{"formula": "gas-phase reaction AsCl2(SMe) → AsCl2 + SMe", "xc": "a collision-limit estimate on ωB97M-V//PBE0-D3(BJ)", "remark": "not checked against measurements", "log10 of an upper bound on the high-pressure rate constant in s⁻¹ at 200 °C": -7.5, "log10 of an upper bound on the high-pressure rate constant in s⁻¹ at 300 °C": -2.9, "log10 of an upper bound on the high-pressure rate constant in s⁻¹ at 400 °C": 0.3}
{"formula": "cubic CoSi2", "sg": "Fm-3m, no. 225", "case": "fluorite phase, constant 2 GPa hydrostatic tensile prestress, uniaxial tension along [100] with all other stresses relaxed, stress and strain measured from the prestressed state", "xc": "DFT (r2SCAN)", "remark": "run without spin, though a magnetic state lies lower at the highest stress; past the first instability in r2SCAN", "volumetric strain at a tensile strain of 30% [%]": 10.9, "volumetric strain at a tensile strain of 32.5% [%]": 12.4, "volumetric strain at a tensile strain of 35% [%]": 13.8, "volumetric strain at a tensile strain of 37.5% [%]": 15.3, "volumetric strain at a tensile strain of 40% [%]": 16.9, "volumetric strain at a tensile strain of 42.5% [%]": 18.2}
{"formula": "bare monoclinic ZrO2(-111)", "case": "surface O atom (bonded to 2 Zr, and to Si of the adsorbate; 0.1 Å above the adsorbate-free surface's top heavy atom) beside reacted SiHMe3 (split into C3H9Si (on O) and H (on Zr)), coverage 0.75 per nm²", "xc": "r2SCAN on r2SCAN+rVV10 geometries", "remark": "other products may be lower", "ground-state Bader charge of O [e]": -1.50, "q_Bader(O) with the core hole (hole charge included) [e]": -0.89}
{"formula": "densified vitreous SiO2", "case": "one Cl2 molecule, site of lowest insertion energy in one supercell, nearest atom of the unperturbed glass 2.48 Å from its center, tightest contact Cl–O 2.78 Å", "xc": "r2SCAN+rVV10", "remark": "not checked against measurements; the glass is a bond-switching model; for the intact gas, which may also react with the glass", "solution energy (relative to the free gas, negative if bound) [eV]": 0.22, "solution-energy zero-point correction ΔE_ZPE [eV]": 0.04}
{"formula": "amorphous InGaZnO4 cooled from the melt at 3 K/ps", "case": "O atom (bonded to 2 Ga and 1 Zn at 1.81 to 1.95 Å), pristine, quenched model 1", "xc": "r2SCAN with semicore states", "remark": "such values missed their lab check; a learned potential made the glass", "¹⁷O quadrupole coupling C_Q (eQV_zz/h) [MHz]": 4.77}
{"formula": "rutile SnO2", "case": "interstitial F atom (F_i)", "xc": "DD-RSH-CAM", "remark": "a lower state may be missing; a further charge may be stable; this method missed its lab check", "lowest thermodynamically stable charge state [e]": -1}
{"formula": "elementary step (CH3)3CNH* + * → (CH3)3CN* + H* on Al3Ta(110) with Al termination", "xc": "harmonic transition-state theory on optB88-vdW//rev-vdW-DF2", "remark": "the same calculation in rev-vdW-DF2 missed its lab check on barriers", "log10 k_fwd (s⁻¹) at 200 °C": 2.1, "log10 k_fwd (s⁻¹) at 300 °C": 4.0, "log10 k_fwd (s⁻¹) at 400 °C": 5.4, "log10 of the reverse reaction rate per site in s⁻¹ at unit coverages and 300 °C": 5.1}
{"formula": "Gd_Hf–V_O pair at the 180° domain wall lying in the (010) plane of the polar o-phase (Pca2₁) of HfO2", "case": "tetragonal mode preserved across the wall, polar layers in registry, charge state +1, defect pair at (0, 0, 0) and (0.25, -0.25, -0.25) in the nonpolar parent cell, 3-fold coordinated O site, one pair per 53 Å² of wall, wall motion with O remaining inside its cation tetrahedron", "xc": "r2SCAN+rVV10", "remark": "not checked against measurements", "pristine-wall migration barrier for the same area of wall [eV]": 0.264}
{"formula": "AlMe3 adsorbed on bare hexagonal La2O3(0001)", "case": "associative (non-dissociative) adsorption at 0.83 nm⁻²", "xc": "RPA+rSE@PBEsol//r2SCAN+rVV10", "remark": "not checked against measurements; counts from the monomer, though the vapour can be largely dimers", "ΔE_ads (negative means binding) [eV]": -2.36}
{"formula": "gas-phase reaction MoCl4(OH) → MoCl4 + OH", "xc": "ωB97M-V//PBE0-D3(BJ)", "remark": "not checked against measurements", "bond dissociation energy at 298 K (as an enthalpy) [kJ/mol]": 232.9, "Gibbs energy change on reaction at 298 K and 1 bar [kJ/mol]": 191, "Gibbs energy change on reaction at 500 K and 1 bar [kJ/mol]": 162, "Gibbs energy change on reaction at 700 K and 1 bar [kJ/mol]": 135}
{"formula": "amorphous Ga-Zn oxide (Ga:Zn = 2:1)", "case": "O atom (bonded to 2 Ga and 1 Zn; 3.06 Å from the defect) at interstitial H (charge -1; as a hydroxyl; nearest metals Zn at 2.6 Å, Zn at 2.6 Å, Zn at 2.6 Å, Zn at 2.7 Å and Zn at 2.7 Å)", "xc": "LAK on r2SCAN geometries", "remark": "such values missed their lab check; a learned potential made the glass; metals trap two of the electrons, and in HSE06 such forms are almost never as stable as charge +1; includes a lasting rearrangement of the glass; the sign means little, as η is near 1", "¹⁷O quadrupole coupling C_Q (eQV_zz/h) [MHz]": 4.83}
{"formula": "bare cubic TaN(100), distorted", "case": "H2 adsorbed, 1.54 nm² periodic slab model", "xc": "r2SCAN+rVV10", "remark": "not checked against measurements; a structure isn't fully relaxed; the ideal slab's distortion is peculiar to this cell", "ΔE_ads for the molecularly adsorbed state (negative = stable) [eV]": -0.19}